Within PBEsol + Kubo-Greenwood, randomly distributed Si_Nb substitutional defects in hexagonal NbSi2 [P6_222] (12.2 per 100 lattice sites, or 37% of the Nb sites, atoms at rest, averaged over directions) (remark: not checked against measurements; the lattice partly rebuilt itself on relaxing) is found to have a residual resistivity ρ_0 of 180 μΩ cm and a residual resistivity per unit defect concentration of 15 μΩ cm per % of sites.
C on Si's site near the interface of SiO2 on the polar faces of 4H-SiC (0.8 Å into the 4H-SiC from interface 1, the Si face, (0001), of 4H-SiC against SiO2, at a site bonded to 3 C + 1 O) was studied in HSE06 (remark: one site in one model; not converged with the cell's size; this method missed its lab check), where its Fermi level above the 4H-SiC VBM at which charge states 0 and -2 have equal formation energy equals 2.99 eV, its ε(0/-2) relative to the conduction band minimum of 4H-SiC, measured downward equals 0.15 eV, its (0/-2) charge transition level above the a-SiO2 VBM equals 5.16 eV and its E_c − E(0/-2), amorphous SiO2 equals 2.31 eV.
A sodium-on-silicon substitution in β-Si3N4 (in the growth that favours it most, with chemical potentials relative to the elements of -0.97 eV for Na and -1.6 eV for Si) was studied in r²SCAN with HSE06 band edges (remark: not converged with the cell's size; an unsure finite-size correction; not checked against measurements), where its formation energy at the VBM for charge state +3 equals 6.25 eV, its formation energy at the VBM for charge state -3 equals 14.22 eV and its E_form (E_F at midgap) equals 5.57 eV.
one yttrium atom on an unsupported 1T-SnS2 monolayer with two sulfur vacancies, one on each side, at the closest possible distance (where it lands, in a periodic sheet of 46 atoms) was studied in r²SCAN+rVV10, where its E_HOMO − E_vac (atom side) equals -5.44 eV and its bottom empty electronic level, measured from the vacuum level on the side where the atom sits equals -4.90 eV.
the reaction Cu(hfac)(vtms)* → Cu(hfac)* + vtms* on Al-terminated θ-CuAl2(001) precovered with 15.9 Al per nm² (1.83 nm² cell, hfac: hexafluoroacetylacetonate, vtms: vinyltrimethylsilane, SiC5H12) was studied in rev-vdW-DF2 (remark: this method missed its lab check on clean surfaces' barriers; the surface itself rearranges; a bond is so stretched that an adsorbate may be little more than its pieces; an adsorbed state may be short-lived; it may split as it lands; only an estimate, as no saddle converged; further bonds break past the saddle), where its E_TS − E_IS, with the adsorbed reactant as initial state equals 0.32 eV.
Within r2SCAN, a chromium-on-aluminum substitution in α-Al2O3 (net spin 2 μB at charge +1 and 3 μB at charge 0) is found to have a mass-weighted displacement ΔQ between charge states +1 and 0 of 0.90 amu^½ Å and a maximum atomic displacement between charge states +1 and 0 of 0.08 Å.
Within LDA, Al/F co-doped BaTiO3 perovskite (1 Al replacing Ti and 1 F replacing O per 8 f.u.) (lowest arrangement found, stress-free, space group Cm, pseudocubic axes a ≤ b ≤ c) (remark: the same calculation in r2SCAN+rVV10 missed its lab check; the cell is polar, so this may be a frozen ferroelectric's response) is found to have a soft-mode frequency along the a axis of 33 cm-1, a polar soft-mode frequency ω_SM along b of 33 cm-1, a soft-mode frequency (E ∥ c) of 173 cm-1, a relative weight of the soft mode in the phonon part of the permittivity (E ∥ a) of 0.65, a relative weight of the soft mode in the phonon part of the permittivity (E ∥ b) of 0.65 and a c-axis soft-mode contribution normalized to the c-axis ionic dielectric constant of 0.30.
Cr on Ga's site in InGaZnO4 [P2/m] (Ga and Zn ordered in rows, charge 0, spin 3/2, about Cs symmetry, nucleus: In with 6 O at 2.15 to 2.21 Å, 3.63 Å from the atom with the most spin, mean of 2 alike) was studied in HSE06, where its integrated spin magnetization in the atom's Voronoi volume equals 0.002 electrons, its s-orbital spin population in the atom's PAW sphere equals 0.002 electrons and its N_p↑ − N_p↓ in the atom's PAW sphere equals 0.001 electrons.
Within r²SCAN+rVV10, one H2 molecule in amorphous SiBCN with 8% H (modelled as Si28B24N54C8H10) (at one cell's bottleneck, in a ring of 4 Si, 3 B and 7 N atoms, centred 1.89 Å from the nearest atom of the undisturbed glass, closest contact H to N 1.93 Å) (remark: not checked against measurements; the glass is a bond-switching model; for the intact gas, which may also react with the glass) is found to have an activation energy for permeation, from the gas phase to the top of the easiest path through the glass of 1.22 eV, a migration barrier from the lowest-energy site to the highest saddle point on the most favorable path through the glass of 1.40 eV and a zero-point energy correction to the permeation barrier of 0.17 eV.
Within transition-state theory on rev-vdW-DF2//r²SCAN+rVV10, the reaction Si3H8(g) + H* → SiH3* + Si2H6(g) (exchange with a surface group; the molecule's Si atom gives one of its own H atoms to the leaving group, and takes the surface's) at a surface Si atom on unrelaxed (coherent) Si0.5Ge0.5(001)-(2×1) layer with the in-plane lattice of Si, −2.0% strain, H-terminated surface (2.36 nm² cell) (remark: not checked against measurements; a higher saddle may lie on the way; one random arrangement of the alloy) is found to have a common logarithm of the rate constant in s⁻¹ for the adsorbed reactant to cross the barrier at 800 °C of 4.4 and a common logarithm of the rate constant in s⁻¹ for the adsorbed reactant to cross the barrier at 1000 °C of 5.8.
Within HSE06, the complex formed by a substitutional aluminum atom and a substitutional indium atom in Si (charge -1, spin 1/2, about C3v symmetry, nucleus: Si with 4 Si at 2.34 to 2.36 Å, 6.17 Å from the atom with the most spin, mean of 3 alike) is found to have an integrated spin magnetization in the atom's Voronoi volume of 0.025 electrons, a s-orbital spin population in the atom's PAW sphere of 0.002 electrons, a N_p↑ − N_p↓ in the atom's PAW sphere of 0.008 electrons and a N_d↑ − N_d↓ in the atom's PAW sphere of 0.002 electrons.
Within HSE06, a Si vacancy near the SiO2/Si(001) interface (model 3) (4.8 Å into the Si from interface 2, at a site bonded to 4 Si, Fermi level at the VBM of Si, against Si) (remark: one site in one model; not converged with the cell's size; not checked against measurements) is found to have an E^f (q = +2) of 3.56 eV.
Within unimolecular rate theory on r²SCAN-D4//PBE0-D3(BJ), gaseous Mo(PhMe)2 (10 Pa in 100 Pa of N2) (remark: the same calculation in ωB97M-V missed its lab check on main-group rates) is found to have a log k upper limit (base 10, k in s⁻¹) for total one-step unimolecular decomposition at 100 °C of -28.7, a log k upper limit (base 10, k in s⁻¹) for total one-step unimolecular decomposition at 200 °C of -18.2, a log k upper limit (base 10, k in s⁻¹) for total one-step unimolecular decomposition at 300 °C of -11.5, a log k upper limit (base 10, k in s⁻¹) for total one-step unimolecular decomposition at 400 °C of -6.8 and a temperature at which the upper bound on the total single-step unimolecular decomposition rate constant reaches 0.01 s⁻¹ of 545 °C.
Within DD-RSH-CAM, B on Ti's site in cubic SrTiO3 [Pm-3m] (remark: this method missed its lab check) is found to have an ε(+3/−1) − E_v of 1.52 eV and an E_c − ε(+3/−1) of 2.75 eV.
The reaction [C2H3O2]* + Ta(NMe2)5 → NMe2* + [C2H3O2]Ta(NMe2)4 (Ta(NMe2)5 = pentakis(dimethylamido)tantalum) at a full inhibitor layer of acetic acid (bound by AcOH + OH* → C2H3O2* + H2O; 0.7 per nm²) on methylated amorphous SiO2 (a model of SiOCH), with 2.8 Si-CH3 and 1.4 OH per nm² (1.45 nm² cell) was studied in rev-vdW-DF2//r²SCAN+rVV10 (remark: not checked against measurements; one patch of a glass that a learned potential made; the slab may have a lower form), where its TS energy relative to separated reactants equals 1.56 eV, its surface reaction barrier starting from the adsorbed state equals 2.13 eV, its reaction energy to the adsorbed products, relative to the separated reactants equals -1.56 eV and its ΔE, separated reactants → separated products equals -0.79 eV.
NbSn2 [Fddd] (r2SCAN structure, axes a < b < c) was studied in LAK, where its (ρ₀λ)_a, constant mean free path equals 21.4 ×10⁻¹⁶ Ω m², its ρλ along the b axis at constant λ equals 16.4 ×10⁻¹⁶ Ω m², its (ρ₀λ)_c, constant mean free path equals 27.4 ×10⁻¹⁶ Ω m² and its ρλ product (constant mean free path, from the direction-averaged conductivity) equals 20.8 ×10⁻¹⁶ Ω m².
Within r2SCAN, Rh substituting for Al at the Σ3 (111)[1-10] symmetric tilt grain boundary in CsCl-type RhAl (most stable site, one antisite atom per 0.61 nm²) is found to have a smallest Rh-Al interatomic spacing involving the antisite atom of 2.25 Å, a shortest Rh-Rh bond length at the antisite atom of 2.63 Å, a local magnetic moment (Hirshfeld) on the Rh antisite atom of 0.00 μB and a volume of the Voronoi cell centred on the Rh antisite atom of 14.4 Å^3.
Within r²SCAN+rVV10, W adatom on freestanding h-BN (monolayer) with a four-atom pore, made by removing one N and its three neighbours, with all 6 rim atoms replaced by O (remark: not checked against measurements; assumes that the spin changes freely) is found to have a through-sheet diffusion barrier from where the atom lands of 1.46 eV.
Within r²SCAN+rVV10, the reaction N2H4 → NH2* + NH2* (dissociative adsorption) on bare Ir(111) (1.02 nm² cell) (remark: not checked against measurements) is found to have an adsorption energy prior to reaction, negative for binding of -1.85 eV, a reaction energy ΔE, separated reactants → product of -1.90 eV and an energy change from the separated reactants to the product, at the best site located of -2.76 eV.
the gas-phase reaction Sn(SiMe3)4 → Sn(SiMe3)3 + SiMe3 was studied in a collision-limit estimate on ωB97M-V//PBE0-D3(BJ) (remark: not checked against measurements), where its log10 of an upper bound on the high-pressure rate constant in s⁻¹ at 200 °C equals -10.8, its log10 of an upper bound on the high-pressure rate constant in s⁻¹ at 300 °C equals -5.2 and its log10 of an upper bound on the high-pressure rate constant in s⁻¹ at 400 °C equals -1.3.
Within scalar-relativistic r²SCAN, an isolated pair of neutral Xe and Ba atoms (lowest electronic state found, spin-unrestricted) is found to have a ⟨S**2⟩ at r = 1.4 Å of 2.01, a ⟨S**2⟩ at r = 1.5 Å of 6.01, a ⟨S**2⟩ at r = 1.6 Å of 6.01, a ⟨S**2⟩ at r = 1.8 Å of 0.00, a ⟨S**2⟩ at r = 2 Å of 0.00 and a ⟨S**2⟩ at r = 2.2 Å of 0.00.
Within r²SCAN+rVV10, one Cr atom on free-standing pristine graphene, at 6% biaxial tension (at the transition state for passing through) is found to have an absolute out-of-plane displacement from the sheet mid-plane of 0.00 Å, a Cr Bader charge of 1.28 e, a Hirshfeld spin moment of Cr of 1.80 μB, a M_tot of 2 μB, a minimum Cr–C distance of 1.89 Å and an energy penalty for distorting the sheet of 8.18 eV.
Chromium on a molybdenum site at a coherent twin boundary (CTB) on (112) in cubic Mo [Im-3m] was studied in r2SCAN, where its local magnetic moment on Cr in the site adjacent to the fault plane equals 2.19 μB.
Within rev-vdW-DF2, S substituting for one Al atom at a depth of 4.0 Å in Al-terminated Al3Ti(110) is found to have a vertical position of S above the clean surface's outermost atoms of -3.98 Å, a deviation of the sulfur atom from the regular lattice position of 0.02 Å, a r(S–nearest Ti) of 2.42 Å, a Bader charge of the sulfur atom of -1.38 e and a greatest distance moved by a host atom of 0.32 Å.